ensemble Monte Carlo (on r2SCAN's valleys corrected by HSE06) run on chalcopyrite BeSiAs2 in I-42d, bands: hse06, direction: fastest, kelvin: 300, field: 100, length: 50 finished: longitudinal electron mobility (∥ E, Monte Carlo) = 670 cm² V⁻¹ s⁻¹
ensemble Monte Carlo (on r2SCAN's valleys corrected by HSE06) run on β-silicon carbide, bands: hse06, direction: fastest, kelvin: 300, field: 100, length: 50 finished: longitudinal electron mobility (∥ E, Monte Carlo) = 2900 cm² V⁻¹ s⁻¹
ensemble Monte Carlo (on r2SCAN's valleys corrected by HSE06) run on tetragonal LiAl₂AsSe₂ in I4̄m2, bands: hse06, direction: fastest, kelvin: 300, field: 100, length: 50 finished: longitudinal electron mobility (∥ E, Monte Carlo) = 450 cm² V⁻¹ s⁻¹
ensemble Monte Carlo (on r2SCAN's valleys corrected by HSE06) run on MgInAlS4 in P2/m, bands: hse06, direction: fastest, kelvin: 300, field: 100, length: 50 finished: longitudinal electron mobility (∥ E, Monte Carlo) = 220 cm² V⁻¹ s⁻¹
ensemble Monte Carlo (on r2SCAN's valleys corrected by HSE06, with an input set by hand) run on rhombohedral LiBeP in R3m, bands: hse06, direction: fastest, kelvin: 300, field: 100, length: 50, deformation: 0.79 (remark: with an input chosen by hand) finished: longitudinal electron mobility (∥ E, Monte Carlo) = 420 cm² V⁻¹ s⁻¹
ensemble Monte Carlo (on r2SCAN's valleys corrected by HSE06) run on tetragonal MgSnP₂ in P4̄m2, bands: hse06, direction: fastest, kelvin: 300, field: 20, length: 50 finished: longitudinal electron mobility (∥ E, Monte Carlo) = 1800 cm² V⁻¹ s⁻¹
ensemble Monte Carlo (on r2SCAN's valleys corrected by HSE06) run on tetragonal Be₄TeSe₃ in I4̄2m, bands: hse06, direction: fastest, kelvin: 300, field: 100, length: 50 finished: longitudinal electron mobility (∥ E, Monte Carlo) = 690 cm² V⁻¹ s⁻¹